r²SCAN gives orthorhombic Cr2 Ru5 V1 in Fmm2 an electrons per atom (filled shells, V 3d) of 3.8, a band centre from the Fermi level (filled shells, V 3d) of -2.03 eV, an electrons per atom (filled shells, Cr 3d) of 5.0, a band centre from the Fermi level (filled shells, Cr 3d) of -2.05 eV, an electrons per atom (filled shells, Ru 4d) of 7.3 and a band centre from the Fermi level (filled shells, Ru 4d) of -2.87 eV.
r²SCAN gives Sr2Cu3Ga4Ge in P-4m2 an electrons per atom (filled shells, Ge 4s) of 1.4, a band centre from the Fermi level (filled shells, Ge 4s) of -8.79 eV, an electrons per atom (filled shells, Ge 4p) of 3.0 and a band centre from the Fermi level (filled shells, Ge 4p) of -3.65 eV.
r²SCAN+U+rVV10 predicts that triclinic Ag1 Br1 Cl3 Fe1 in P1 has an electrons per atom (filled shells, Ag 4d) of 9.9, a band centre from the valence band top (filled shells, Ag 4d) of -1.63 eV, an electrons per atom (filled shells, Fe 3d) of 5.9, a band centre from the valence band top (filled shells, Fe 3d) of -5.75 eV, an electrons per atom (filled shells, Br 4p) of 5.5 and a band centre from the valence band top (filled shells, Br 4p) of -1.76 eV.
r²SCAN gives monoclinic Co1 Sc4 Zr1 in C2/m an electrons per atom (filled shells, Sc 3d) of 1.9, a band centre from the Fermi level (filled shells, Sc 3d) of -1.19 eV, an electrons per atom (filled shells, Zr 4d) of 3.3, a band centre from the Fermi level (filled shells, Zr 4d) of -1.00 eV, an electrons per atom (filled shells, Co 3d) of 7.9 and a band centre from the Fermi level (filled shells, Co 3d) of -2.00 eV.
r²SCAN gives tetragonal Ce1 F8 Li2 Sr1 in I-4 an electrons per atom (filled shells, Ce 5d) of 1.1, a band centre from the valence band top (filled shells, Ce 5d) of -2.14 eV, an electrons per atom (filled shells, Ce 4f) of 0.7, a band centre from the valence band top (filled shells, Ce 4f) of -1.14 eV, an electrons per atom (filled shells, F 2p) of 5.6 and a band centre from the valence band top (filled shells, F 2p) of -1.05 eV.
r²SCAN predicts that tetragonal As1 Au2 Pd8 in P4/mmm has an electrons per atom (filled shells, As 4p) of 3.3 and a band centre from the Fermi level (filled shells, As 4p) of -5.17 eV.
r²SCAN predicts that cubic Cr4 Ga17 Pt1 in F-43m has an electrons per atom (filled shells, Cr 3d) of 5.4, a band centre from the Fermi level (filled shells, Cr 3d) of -1.78 eV, an electrons per atom (filled shells, Pt 5d) of 8.8, a band centre from the Fermi level (filled shells, Pt 5d) of -4.04 eV, an electrons per atom (filled shells, Ga 4s) of 1.1 and a band centre from the Fermi level (filled shells, Ga 4s) of -6.23 eV.
r²SCAN gives orthorhombic La2 Ni5 Pt5 in Pmmm an electrons per atom (filled shells, Pt 5d) of 9.0 and a band centre from the Fermi level (filled shells, Pt 5d) of -3.65 eV.
r²SCAN gives orthorhombic Ga5 La2 Rh3 in Ibam an electrons per atom (filled shells, La 5d) of 2.1, a band centre from the Fermi level (filled shells, La 5d) of -2.48 eV, an electrons per atom (filled shells, La 4f) of 0.2, a band centre from the Fermi level (filled shells, La 4f) of -1.68 eV, an electrons per atom (filled shells, Rh 4d) of 8.3 and a band centre from the Fermi level (filled shells, Rh 4d) of -2.38 eV.
r²SCAN predicts that tetragonal Ca2 Cu1 Ir3 Sn4 in P-4m2 has an electrons per atom (filled shells, Sn 5p) of 2.9 and a band centre from the Fermi level (filled shells, Sn 5p) of -3.46 eV.
r²SCAN+rVV10 predicts that orthorhombic I3 Tl1 Yb1 in Cmcm has an electrons per atom (filled shells, I 5p) of 5.2 and a band centre from the valence band top (filled shells, I 5p) of -4.24 eV.
r²SCAN+rVV10 predicts that rhombohedral Cl6 In1 Li2 Sc1 in R-3 has an electrons per atom (filled shells, Sc 3d) of 1.5, an electrons per atom (filled shells, In 5s) of 1.9, a band centre from the valence band top (filled shells, In 5s) of -1.76 eV, an electrons per atom (filled shells, In 5p) of 0.6, an electrons per atom (filled shells, Cl 3p) of 5.6 and a band centre from the valence band top (filled shells, Cl 3p) of -2.61 eV.